With rev-vdW-DF2, we obtain for the band of the umbrella of CH3 bonded to In (one mode per cell) at the reacting site after the step InMe3 → InMe2* + Me* on clean Mo(110) (1.1 nm² cell) (remark: such values missed their lab check in r2SCAN+rVV10; the product may have lower forms) a harmonic wavenumber of 1128 cm-1.

Calculations on the band of the antisymmetric deformation of CH3 bonded to N (4 modes per cell) at the reacting site before the step O-Hf(C5H5)(NMe2)(OH)* + H2O → O-Hf(C5H5)(OH)2* + HNMe2 (earlier: HfCp(NMe2)3 binds at O-H and loses NMe2 as HNMe2, then H2O replaces the grafted group's NMe2 with OH, releasing HNMe2) on low-cristobalite SiO$_{2}$(101) (single-silanol coverage: 4.9 nm⁻²) (1.6 nm² cell) with rev-vdW-DF2 (remark: such values missed their lab check in r2SCAN+rVV10) yield a harmonic wavenumber (intensity-weighted mean) of 1440 cm-1.

With rev-vdW-DF2, we obtain for the band of the bend of CH bonded to two C and Pt (mixed with the C-C stretch of CH bonded to two C and Pt; the highest in wavenumber of 4 such; one mode per cell) at the reacting site after the step Pt(MeCp)Me3 → Pt(MeCp)Me2* + Me* on clean Ir(111) (1.0 nm² cell) (remark: such values missed their lab check in r2SCAN+rVV10; other bonds also changed, which the equation doesn't show; the product may have lower forms) a harmonic wavenumber of 1329 cm-1.

Calculations on the band of the bend of NH bonded to two Si (mixed with the rock of CH3 bonded to N; 2 modes per cell) at the reacting site after the step N-H* + Hf(NMe2)4 → N-Hf(NMe2)3* + HNMe2 on β-Si3N4(10-10) with 4.5 NH2 and 4.5 NH per nm² (1.3 nm² cell) with r²SCAN+rVV10 (remark: such values missed their lab check in r2SCAN+rVV10; the product may have lower forms) yield a harmonic wavenumber (intensity-weighted mean) of 1157 cm-1.